DFT results

the reaction Co(acac)2* → Co(acac)* + acac* on Co/Si-terminated CoSi2(110), acac: acetylacetonate
functional: RPBE//rev-vdW-DF2
forward barrier Ea,fwd, referenced to the adsorbed reactant: 0.23 eV
Ea,app (from the gas-phase reactant): 0.05 eV

reaction Ru(C6H6)(chd)* → Ru(cyclo[CCHCHCHCHCH])(chd)* + H* on Al-terminated RuAl(100) precovered with 1.9 CH3CH(CH2)CH3 per nm², 1.61 nm² cell, chd: 1,3-cyclohexadiene
functional: optB88-vdW//rev-vdW-DF2
remark: the same calculation in rev-vdW-DF2 missed its lab check on clean surfaces' barriers; the barrier may be too low, as DFT didn't follow the whole path
forward barrier Ea,fwd, referenced to the adsorbed reactant: 0.50 eV

scission of a ring bond in cyclo[CCCHCCH(O)CH]*, yielding CHCCCHCCHO*, on Ir(100)
functional: r²SCAN+rVV10//rev-vdW-DF2
remark: the same calculation in rev-vdW-DF2 missed its lab check
forward barrier Ea,fwd, referenced to the adsorbed reactant: 0.67 eV

surface reaction CH2CCH* → CH2CC* + H* over θ-CuAl2(101) (Al/Cu termination)
functional: RPBE//rev-vdW-DF2
forward barrier Ea,fwd, referenced to the adsorbed reactant: 1.68 eV

decomposition of Al(C2H5)(CH3)* to Al(CH3)* + C2H5* on D0₂₃-structured (I4/mmm) ZrAl3(110) with Al termination
functional: RPBE//rev-vdW-DF2
forward barrier Ea,fwd, referenced to the adsorbed reactant: 0.03 eV

reaction Hf(cyclo[CCHCHCHCH])(NH)* → Hf(cyclo[CCHCHCHCH])* + NH* on Hf/N-terminated HfN(100)
functional: optB88-vdW//rev-vdW-DF2
remark: the same calculation in rev-vdW-DF2 missed its lab check
forward barrier Ea,fwd, referenced to the adsorbed reactant: 2.32 eV

reaction MoCp(CO)2(NO)* → MoCp(CO)(NO)* + CO* on Mo(110) precovered with 6.8 O per nm², 1.75 nm² cell
functional: r²SCAN+rVV10//rev-vdW-DF2
remark: the same calculation in rev-vdW-DF2 missed its lab check on clean surfaces' barriers; an adsorbed state may be short-lived; the barrier may be too high, as the path starts above the reactants' lowest state
forward barrier Ea,fwd, referenced to the adsorbed reactant: 0.85 eV

surface step Rh(acac)3* → Rh(CH3C(O)CHC(CH2)O)(acac)2* + H* on a slab of Rh(111) carrying 11.4 preadsorbed Al atoms per nm², 1.57 nm² cell, acac: acetylacetonate
functional: rev-vdW-DF2
remark: this method missed its lab check on clean surfaces' barriers; the surface itself rearranges; the layer has a lower arrangement that the search missed; the search may have missed a lower arrangement of the layer
forward barrier Ea,fwd, referenced to the adsorbed reactant: 0.83 eV

reaction Al(dmap)Cl2* → Al(dmap)Cl* + Cl* on Al-terminated NiAl(100), dmap: 1-dimethylamino-2-propoxide
functional: optB88-vdW//rev-vdW-DF2
remark: the same calculation in rev-vdW-DF2 missed its lab check
forward barrier Ea,fwd, referenced to the adsorbed reactant: 0.04 eV
Ea,app (from the gas-phase reactant): -2.65 eV

Mo(NH2)(CO)4* → Mo(NH2)(CO)3* + CO* on the Mo/N-terminated β-Mo2N(001) surface
functional: rev-vdW-DF2
remark: this method missed its lab check; a ligand is bound by another atom than usual; the barrier may be far too high, as the path may not begin at the reactant's lowest pose
forward barrier Ea,fwd, referenced to the adsorbed reactant: 0.48 eV

Si2H6(ads) → SiH3SiH2(ads) + H(ads) on Ti5Si3(0001) with mixed Si/Ti termination
functional: RPBE//rev-vdW-DF2
remark: the program warned about an electronic state; the barrier may be too low, as DFT didn't follow the whole path; it probably has a faster way to split
forward barrier Ea,fwd, referenced to the adsorbed reactant: 0.31 eV
Ea,app (from the gas-phase reactant): -1.37 eV

reaction Si2H6* → 2 SiH3* on Si-terminated tetragonal MoSi2(112) precovered with 4.0 N(CH3)2 per nm², 1.24 nm² cell
functional: RPBE//rev-vdW-DF2
remark: the barrier may be too high, as the path starts above the reactants' lowest state; the reactant is unbound in this method, so this means little
forward barrier Ea,fwd, referenced to the adsorbed reactant: 2.51 eV

reaction Ni(Me-amd)* → Ni* + Me-amd* on Si-terminated NiSi2(111) precovered with 5.2 CH3 per nm², 1.15 nm² cell, Me-amd: N,N'-dimethylacetamidinate
functional: r²SCAN+rVV10//rev-vdW-DF2
remark: the same calculation in rev-vdW-DF2 missed its lab check on clean surfaces' barriers; the barrier may be too high, as the path starts above the reactants' lowest state; the saddle has no imaginary mode on a rigid slab
forward barrier Ea,fwd, referenced to the adsorbed reactant: 1.64 eV
reverse reaction barrier with respect to separately adsorbed products: 1.46 eV
ΔETS relative to the clean surface (gas-phase reference for both): 0.75 eV

reaction SiH2I2* → SiH2I* + I* on Si-terminated PtSi(011) (axes b < a < c) precovered with 4.4 PF3 per nm², 1.58 nm² cell
functional: optB88-vdW//rev-vdW-DF2
remark: the same calculation in rev-vdW-DF2 missed its lab check on clean surfaces' barriers; the layer has a lower arrangement that the search missed; the surface itself rearranges; the layer rearranges into a higher form than its reference, and a lower one may exist; the search may have missed a lower arrangement of the layer
forward barrier Ea,fwd, referenced to the adsorbed reactant: 0.61 eV

the reaction Pt(cyclo[C(CH2)CHCHCHCH])(CH3)3* → Pt(CH3)3* + cyclo[C(CH2)CHCHCHCH]* on Pt(111)
functional: RPBE//rev-vdW-DF2
remark: an adsorbate's ring lies on the surface, and has nearly left its metal
forward barrier Ea,fwd, referenced to the adsorbed reactant: 0.00 eV

the reaction Mo(CO)6* → Mo(CO)5* + CO* on Si-terminated Mo5Si3(110)
functional: rev-vdW-DF2
remark: this method missed its lab check
forward barrier Ea,fwd, referenced to the adsorbed reactant: 0.57 eV
Ea,app (from the gas-phase reactant): 0.21 eV